SevenNet-0 (machine-learned potential) run on hcp Cd (P63/mmc), (0001) surface, 15.9 Å film finished: surface energy = 0.30 J/m²; vs expt.: Cd (phase not stated): mean surface energy = 0.675 J/m² (563 to 573 K)
MEAM (force field) run on (100) CoCu4 surface (C2/m), 14.6 Å film finished: surface energy = 1.44 J/m²
DFT (r2SCAN) run on (11-20) CdHg2Te3 surface (P3m1), 4.6 Å film finished: surface energy = 0.15 J/m²
DFT (PBE) run on (110) AgGaTe2 surface (I-42d), 6.7 Å film (remark: doubtful: it includes the strain energy of another functional's geometry) finished: surface energy = 0.22 J/m²
DFT (LDA) run on (001) B20 NiSi surface (P213), 4.5 Å film finished: surface energy = 1.29 J/m²
RPBE run on (110) L10 AuCu surface (P4/mmm), 6.0 Å film (remark: doubtful: it includes the strain energy of another functional's geometry) finished: surface energy = 1.19 J/m²
DFT (PBE) run on (010) Si3CSn2 surface (Imm2), 11.8 Å film (remark: doubtful: it includes the strain energy of another functional's geometry) finished: surface energy = 0.97 J/m²
PET-OMat-S (machine-learned potential) run on SnGeSb2 (I-42d), (110) surface, 5.7 Å film finished: surface energy = 0.09 J/m²
DFT (PBE) run on (100) Fe2Co5 surface (C2/m), 8.1 Å film (remark: doubtful: it includes the strain energy of another functional's geometry) finished: surface energy = 2.31 J/m²
SevenNet-l3i5 (machine-learned potential) run on (100) ordered Zr0.5Ti0.5O2 surface (I-4m2), 3.9 Å film finished: surface energy = 0.54 J/m²
ADP (force field) run on (110) Cr surface (Im-3m), 8.0 Å film finished: surface energy = 2.19 J/m²; vs expt.: Cr (Im-3m): mean surface energy = 2.3 J/m² (solid at melting point)
MACE-MPA-0 (machine-learned potential) run on NbMnGe (P-62m), (10-10) surface, 11.0 Å film finished: surface energy = 2.02 J/m²
AM05 run on (100) CrCTe surface (Pmn21), 6.8 Å film (remark: doubtful: it includes the strain energy of another functional's geometry) finished: surface energy = 0.64 J/m²
PET-OMat-S (machine-learned potential) run on (001) Ru2Al3 surface (I4/mmm), 7.2 Å film finished: surface energy = 1.21 J/m²
PET-MAD-S 1.6 (machine-learned potential) run on (001) rutile TiO2 surface (P42/mnm), 5.9 Å film finished: surface energy = 1.27 J/m²; vs expt.: TiO2 (rutile, P42/mnm): mean surface energy = 2.2 J/m² (anhydrous surface)
DFT (PBEsol) run on (110) MgPb4SnS6 surface (P2/m), 10.8 Å film (remark: doubtful: it includes the strain energy of another functional's geometry) finished: surface energy = 0.46 J/m²